Crystal  Space group  System  Theory  Remark  Result
monoclinic HfO2  P21/c  La on Hf's site next to interstitial Li, charge +1, spin 1/2, about C1 symmetry, nucleus: Hf with 7 O at 1.99 to 2.26 Å, 2.23 Å from the atom with the most spin  DD-PBE0 on HSE06 geometries  -  net spin on the atom (in its Voronoi cell) -0.013 electrons
4H-SiC  P63mc  interstitial Mo, 4H polytype, charge +3, spin 3/2, about C3v symmetry, nucleus: Si with 4 C at 1.88 to 1.91 Å, 3.69 Å from the atom with the most spin, mean of 3 alike  HSE06 hybrid DFT  the ground state is unsure  net spin on the atom (in its Voronoi cell) 0.011 electrons; net s spin on the atom (in its PAW sphere) 0.001 electrons; net p spin on the atom (in its PAW sphere) 0.003 electrons; net d spin on the atom (in its PAW sphere) 0.002 electrons